Simulation summary

Mo2S8TaW in No. 156 was studied in LAK, where its density of electronic states g(E) within roughly 0.4 eV on either side of the Fermi level equals 0.173 states/eV per atom.
Sn2SSe2Te in P3m1 (under -1% of biaxial strain in the (0001) plane (on the ordered crystal's own axes)) was studied in PBE+D3, where its density of electronic states g(E) within roughly 0.4 eV on either side of the Fermi level equals 0.260 states/eV per atom.
In substituting for Si (next to 4 Ni) in CoNi2Si6 in No. 164 (x_In = 4.17%) was studied in PBE, where its density of electronic states g(E) within roughly 0.4 eV on either side of the Fermi level equals 0.214 states/eV per atom.
Within r²SCAN+D3(BJ), Br substituting for Te (site 7 of 8) in ordered Mo0.25W0.75Te2 in No. 6 (x_Br = 12.5%) is found to have a density of electronic states g(E) within roughly 0.4 eV on either side of the Fermi level of 0.246 states/eV per atom.
MoTa2W2 in No. 160 was studied in revPBE, where its density of electronic states g(E) within roughly 0.4 eV on either side of the Fermi level equals 0.504 states/eV per atom.
Within PBE, InLaPd2 in No. 194 is found to have a density of electronic states g(E) within roughly 0.4 eV on either side of the Fermi level of 0.528 states/eV per atom.
A neutral Cd vacancy defect (4-fold site) in As3Cd4Cs in No. 166 (periodic cell with 32 atoms) was studied in LDA, where its density of electronic states g(E) within roughly 0.4 eV on either side of the Fermi level equals 0.332 states/eV per atom.
Within r²SCAN+D3(BJ), 1T-TiSe2 in P-3m1 is found to have a density of electronic states g(E) within roughly 0.4 eV on either side of the Fermi level of 0.236 states/eV per atom.
TiMoSi4 in F222 was studied in PBEsol, where its density of electronic states g(E) within roughly 0.4 eV on either side of the Fermi level equals 0.373 states/eV per atom.
Within PBE, Fe substituting for Mo (site 2 of 2) in C2MoSi in No. 156 (substitution level 1/8) is found to have a density of electronic states g(E) within roughly 0.4 eV on either side of the Fermi level of 0.392 states/eV per atom.
K2O6WZr in No. 123 was studied in r²SCAN+rVV10 (remark: doubtful), where its density of electronic states g(E) within roughly 0.4 eV on either side of the Fermi level equals 0.080 states/eV per atom.
Within PBE, Hg substituting for In in InGaNAs in R3m (1 in 7) is found to have a density of electronic states g(E) within roughly 0.4 eV on either side of the Fermi level of 0.131 states/eV per atom.
Within PBE, Ni substituting for Pd in Pb2Pd in No. 140 (substitution level 1/8) is found to have a density of electronic states g(E) within roughly 0.4 eV on either side of the Fermi level of 0.512 states/eV per atom.
Within r²SCAN, Sc substituting for Nb in AlCNbTi in No. 164 (substitution level 1/8) is found to have a density of electronic states g(E) within roughly 0.4 eV on either side of the Fermi level of 0.332 states/eV per atom.
Within MS2, BaCs4Na7 in No. 164 is found to have a density of electronic states g(E) within roughly 0.4 eV on either side of the Fermi level of 0.729 states/eV per atom.
Within LDA, a neutral Se vacancy defect (site 4 of 4) in ordered Ta0.75Nb0.25Se2 in No. 187 (periodic cell with 36 atoms) is found to have a density of electronic states g(E) within roughly 0.4 eV on either side of the Fermi level of 0.510 states/eV per atom.